Calculated properties

Within MACE-MPA-0 (machine-learned potential), Sr3CaZn2N4 (space group Amm2, No. 38) is found to have a Hill shear modulus of 33.57 GPa, a Hill-averaged Young's modulus of 86.32 GPa, a maximum zone-centre phonon frequency ω_max of the modelled cell of 661.0 cm^-1, an energy relative to the composition-weighted average of Ca2ZnN2 and Sr2ZnN2 in their I4/mmm forms of 21.17 meV atom⁻¹, a ν_VRH of 0.286 and a v_L (polycrystal) of 5.072 km s⁻¹. Al6In2Te2Se3S3 (space group P3m1) was studied in MACE-MPA-0+D3(BJ) (machine-learned potential), where its Hill shear modulus equals 16.38 GPa, its Hill-averaged Young's modulus equals 41.26 GPa, its C11 equals 67.68 GPa, its C12 equals 22.54 GPa, its C13 equals 11.83 GPa and its C33 equals 40.60 GPa. Ag2PdSn (space group Pmmn) was studied in PET-OMAD-S (machine-learned potential), where its Hill shear modulus equals 31.65 GPa, its Hill-averaged Young's modulus equals 87.06 GPa, its ν_VRH equals 0.375, its v_L (polycrystal) equals 3.850 km s⁻¹, its speed of sound (shear waves, polycrystal) equals 1.721 km s⁻¹ and its θ_D from the mean sound velocity equals 224.3 K. Pt4Pd (space group C2/m) was studied in PET-MAD-S 1.6 (machine-learned potential), where its Hill shear modulus equals 33.94 GPa and its Hill-averaged Young's modulus equals 96.47 GPa.